DFT results

1. HfTiO4 (I41md): r2SCAN+D3(BJ) mixing enthalpy with respect to P42/mnm TiO₂ and P42/mnm HfO₂ 23.62 meV atom⁻¹